DFT results

O-doped Σ11 (113)[1-10] symmetric tilt grain boundary in fcc Ag, lowest-energy site, one solute atom per 0.70 nm² by r2SCAN meta-GGA => closest O-Ag separation at the solute atom 2.32 Å, Bader charge of solute O -1.04 e, volume of the Voronoi polyhedron around the O solute 11.9 Å3